Computed values

With DFT (PBEsol), we obtain for atomic fluorine adsorbed on the (0001) surface of Ru in P6_3/mmc, hexagonal (unreconstructed stepped (01-19) slab, B-type steps (close-packed, triangular microfacet) alternating with A-type, terraces 10.5 Å wide on average, F adatom on an fcc site at the centre of the terrace, 3-fold coordinated by terrace Ru, 8.1 Å of step per adatom) a z − z(unrelaxed terrace) of 1.57 Å and a shortest F-Ru interatomic distance of 2.23 Å.